DFT results

When one H2O molecule in La<sub>2</sub>Hf<sub>2</sub>O<sub>7</sub> in the amorphous state (at one cell's lowest site, centred 2.39 Å from the nearest atom of the undisturbed glass, closest contact H to O 1.41 Å, at rest) is calculated with r2SCAN+rVV10 (remark: a learned potential made the glass; for the intact gas, which may also react with the glass; a lower site may be missing), the maximum guest harmonic frequency in the frozen-host approximation is 3240 cm^-1, the harmonic wavenumber ν̃ of the 2nd highest guest mode in a rigid glass matrix is 2060 cm^-1, the 3rd highest harmonic normal-mode frequency of the gas species with the glass network fixed is 1590 cm^-1, the ω<sub>harm</sub> of the guest (4th highest mode, fixed host) is 1290 cm^-1, the ω<sub>harm</sub> of the guest (5th highest mode, fixed host) is 900 cm^-1 and the ω<sub>harm</sub> of the guest (6th highest mode, fixed host) is 760 cm^-1.
When one He atom in Ta<sub>3</sub>N<sub>5</sub> in the amorphous state (at one cell's lowest site, centred 2.53 Å from the nearest atom of the undisturbed glass, closest contact He to N 2.57 Å, at rest) is calculated with r2SCAN+rVV10 (remark: a learned potential made the glass), the maximum guest harmonic frequency in the frozen-host approximation is 380 cm^-1, the harmonic wavenumber ν̃ of the 2nd highest guest mode in a rigid glass matrix is 380 cm^-1 and the 3rd highest harmonic normal-mode frequency of the gas species with the glass network fixed is 180 cm^-1.
We ran r2SCAN+rVV10 on one CH4 molecule in TiSi<sub>2</sub>O<sub>6</sub> in the amorphous state (at one cell's lowest site, centred 3.01 Å from the nearest atom of the undisturbed glass, closest contact H to O 2.42 Å, at rest) (remark: a learned potential made the glass) and found that its maximum guest harmonic frequency in the frozen-host approximation is 3150 cm^-1, its harmonic wavenumber ν̃ of the 2nd highest guest mode in a rigid glass matrix is 3140 cm^-1, its 3rd highest harmonic normal-mode frequency of the gas species with the glass network fixed is 3120 cm^-1, its ω<sub>harm</sub> of the guest (4th highest mode, fixed host) is 3000 cm^-1, its ω<sub>harm</sub> of the guest (5th highest mode, fixed host) is 1550 cm^-1 and its ω<sub>harm</sub> of the guest (6th highest mode, fixed host) is 1540 cm^-1.
When one H2O molecule in As<sub>2</sub>Se<sub>3</sub> in the amorphous state (at one cell's bottleneck, centred 2.18 Å from the nearest atom of the undisturbed glass, closest contact H to Se 2.28 Å, at the transition state) is calculated with r2SCAN+rVV10 (remark: a learned potential made the glass), the maximum guest harmonic frequency in the frozen-host approximation is 3720 cm^-1, the harmonic wavenumber ν̃ of the 2nd highest guest mode in a rigid glass matrix is 3510 cm^-1, the 3rd highest harmonic normal-mode frequency of the gas species with the glass network fixed is 1570 cm^-1, the ω<sub>harm</sub> of the guest (4th highest mode, fixed host) is 540 cm^-1, the ω<sub>harm</sub> of the guest (5th highest mode, fixed host) is 330 cm^-1 and the ω<sub>harm</sub> of the guest (6th highest mode, fixed host) is 260 cm^-1.